DFT results

Calculations on a Si atom (in SiH3; bonded to 3 H, and to O of the surface) of the adsorbed product of the step O-H* + SiH3(NiPr2) → O-SiH3* + HNiPr2 on hydroxylated m-HfO₂(1̄11) with 2.3 terminal OH, 2.3 bridging OH and 2.3 H₂O per nm² (0.76 nm⁻² coverage) with HSE06 ΔSCF on r2SCAN+rVV10 geometries (remark: not checked against measurements; the product may have lower forms) yield a core-level Si 2p3/2 binding-energy shift (relative to Si bonded to 3 H and N in gaseous SiH3(NiPr2)) of -0.27 eV.
Calculations on a Si atom (in Cl2Si; bonded to 2 Cl, and to N and Ti of the surface) of the adsorbed product of the step SiCl3* → SiCl2* + Cl* (earlier: Si2Cl6 dissociates at its bond to SiCl3; SiCl3 = trichlorosilyl) on clean TiN(100) surface (0.86 nm⁻² coverage) with RPBE ΔSCF on r2SCAN+rVV10 geometries (remark: not checked against measurements; the program warned about the relaxation's electronic state; the product may have lower forms) yield a core-level Si 2p3/2 binding-energy shift (relative to Si bonded to 3 Cl and Si in gaseous Si2Cl6, after adding the adsorbate-free surface's work function) of -5.29 eV.